Computed values

- Ca2NI (R-3m), (11-20) surface, 5.6 Å film: DFT (PBEsol) conduction band minimum below the vacuum level 2.56 eV